DFT results

Sr2AuGa4Ge3 (P-4m2) by r²SCAN → unit-cell edge length a 4.624 Å, c lattice constant 10.16 Å
PtGeTe (Pca21), Pt(Ge)× center, 24-atom cell, chemical potentials of the pure elements by PBEsol → defect formation enthalpy ΔHf 2.26 eV